Calculated properties

According to r2SCAN ΔSCF on r2SCAN+rVV10 geometries, a surface O atom (bonded to 3 Hf, and to Hf of the adsorbate; 1.2 Å below the adsorbate-free surface's top heavy atom) beside the adsorbed product of the step O-H* + Hf(OtBu)4 → O-Hf(OtBu)3* + tBuOH on hydroxylated m-HfO₂(-111) with terminal and bridging OH coverages of 2.3 and 2.3 nm⁻² (adsorbate coverage of 0.76 per nm²) (remark: its lab check passed, but had no case like this; the product may have lower forms) has a core-level O 1s binding energy (from the vacuum level of the adsorbate-free surface, calibrated to one measured line) of 535.26 eV, a core-level O 1s binding-energy shift (relative to the substrate's own line) of 0.05 eV, an initial-state part of the O 1s shift (relative to the substrate's own line) of -0.01 eV and a final-state (screening) part of the O 1s shift (relative to the substrate's own line) of 0.06 eV. According to PBEsol ΔSCF on r2SCAN+rVV10 geometries, an O atom (in Cl3H2MoO2; bonded to H and Mo; donating an H bond to O; one of 2 alike) of the adsorbed product of the step O-MoOCl3* + H2O → O-MoCl3(OH)2* (earlier: MoOCl4 binds at O-H and loses Cl as HCl) on hydroxylated α-cristobalite SiO₂(101) (single silanols, 4.9 OH/nm²) (adsorbate coverage of 0.61 per nm²) (remark: its lab check passed, but had no case like this; the product may have lower forms) has a core-level O 1s binding energy (from the vacuum level of the adsorbate-free surface, calibrated to one measured line) of 537.84 eV and a core-level O 1s binding-energy shift (relative to the substrate's own line) of -0.10 eV.